[r²SCAN] La5Cu2Ge [No. 140] (remark: metallic, and in good metals electrons carry most of the heat): B/G ratio = 2.79, longitudinal acoustic velocity = 3.14 km/s, shear wave velocity = 1.55 km/s, average elastic wave velocity v_m = 1.74 km/s, Debye temperature = 171 K, κ_L,min = 0.38 W/m-K
[r²SCAN] CaSc2TiO6 [No. 146]: B/G ratio = 2.25, longitudinal acoustic velocity = 8.44 km/s, shear wave velocity = 4.46 km/s, average elastic wave velocity v_m = 4.99 km/s, Debye temperature = 651 K, κ_L,min = 1.9 W/m-K
[r²SCAN] Ba3SrBiO6 [No. 148]: B/G ratio = 2.13, longitudinal acoustic velocity = 4.40 km/s, shear wave velocity = 2.36 km/s, average elastic wave velocity v_m = 2.64 km/s, Debye temperature = 297 K, κ_L,min = 0.73 W/m-K
[r²SCAN] Sr2PtZn [No. 11] (remark: metallic, and in good metals electrons carry most of the heat): B/G ratio = 2.05, longitudinal acoustic velocity = 3.13 km/s, shear wave velocity = 1.70 km/s, average elastic wave velocity v_m = 1.90 km/s, Debye temperature = 185 K, κ_L,min = 0.39 W/m-K
[r²SCAN] Sr4Zr3O10 [I4/mmm]: B/G ratio = 1.75, longitudinal acoustic velocity = 7.05 km/s, shear wave velocity = 4.01 km/s, average elastic wave velocity v_m = 4.46 km/s, Debye temperature = 542 K, κ_L,min = 1.4 W/m-K
[r²SCAN+rVV10] CuMnIn4Se8 [No. 160] (remark: metallic, and in good metals electrons carry most of the heat): B/G ratio = 3.50, longitudinal acoustic velocity = 3.93 km/s, shear wave velocity = 1.79 km/s, average elastic wave velocity v_m = 2.02 km/s, Debye temperature = 207 K, κ_L,min = 0.50 W/m-K
[r²SCAN] Hf3Co8Ga [No. 160] (remark: metallic, and in good metals electrons carry most of the heat): B/G ratio = 3.12, longitudinal acoustic velocity = 4.75 km/s, shear wave velocity = 2.25 km/s, average elastic wave velocity v_m = 2.53 km/s, Debye temperature = 319 K, κ_L,min = 0.92 W/m-K
[r²SCAN] Ag6CrF12 [No. 148]: B/G ratio = 5.56, longitudinal acoustic velocity = 3.84 km/s, shear wave velocity = 1.46 km/s, average elastic wave velocity v_m = 1.66 km/s, Debye temperature = 203 K, κ_L,min = 0.64 W/m-K
[r²SCAN+U] Rb5LiNiSi2O8 [C2/c]: B/G ratio = 2.32, longitudinal acoustic velocity = 3.99 km/s, shear wave velocity = 2.09 km/s, average elastic wave velocity v_m = 2.34 km/s, Debye temperature = 268 K, κ_L,min = 0.67 W/m-K
[r²SCAN] GdCuPb [No. 194] (remark: metallic, and in good metals electrons carry most of the heat): B/G ratio = 1.66, longitudinal acoustic velocity = 3.57 km/s, shear wave velocity = 2.06 km/s, average elastic wave velocity v_m = 2.29 km/s, Debye temperature = 239 K, κ_L,min = 0.53 W/m-K
[r²SCAN] Sr2Cu3ZnGe4 [No. 115] (remark: metallic, and in good metals electrons carry most of the heat): B/G ratio = 1.89, longitudinal acoustic velocity = 4.53 km/s, shear wave velocity = 2.52 km/s, average elastic wave velocity v_m = 2.81 km/s, Debye temperature = 315 K, κ_L,min = 0.75 W/m-K
[r²SCAN] SrCaMo2O8 [No. 119]: B/G ratio = 2.78, longitudinal acoustic velocity = 5.22 km/s, shear wave velocity = 2.57 km/s, average elastic wave velocity v_m = 2.89 km/s, Debye temperature = 342 K, κ_L,min = 0.91 W/m-K